Calculated properties

formula; case; theory; remark; result
acetic acid adsorbed on bare TiN(111), ending in Ti; coverage 1.08 per nm², intact; r2SCAN+rVV10; "the slab's magnetism is unchecked; the slab's magnetism is probably much exaggerated; at best metastable, as a reacted form is lower in r2SCAN+rVV10"; "shortest interfacial O-Ti bond, adsorbate O to substrate Ti 2.05 Å; shortest interfacial C-Ti bond, adsorbate C to substrate Ti 2.14 Å; largest Δd(C-O) on adsorption 0.218 Å; largest Δd(C-H) on adsorption 0.014 Å; largest adsorption-induced change in C-C bond length -0.009 Å"
H₂O adsorbed on the clean C54 TiSi₂(001) surface; molecularly adsorbed at 0.64 per nm²; optB88-vdW; "the thin slab distorts; the surface is metastable, as it has a lower form"; shortest interfacial O-Ti bond, adsorbate O to substrate Ti 2.22 Å
H2O adsorbed on bare anatase TiO2(001); coverage 0.78 per nm², reacted: split into OH (on Ti) and H (on O), 1 O-H bond opened; r2SCAN+rVV10; the real surface's reconstruction is left out; "shortest interfacial O-Ti bond, adsorbate O to substrate Ti 1.86 Å; shortest interfacial H-O bond, adsorbate H to substrate O 1.00 Å; smallest H-acceptor separation among surface-donated O-H···O hydrogen bonds 1.60 Å"
adsorbed O₃ on bare Ti(0001); coverage 0.84 per nm², reacted: split into 3 × O (on Ti), 2 O-O bonds opened; r2SCAN+rVV10; "the slab's magnetism is unchecked; the slab's magnetism is probably much exaggerated"; shortest interfacial O-Ti bond, adsorbate O to substrate Ti 1.90 Å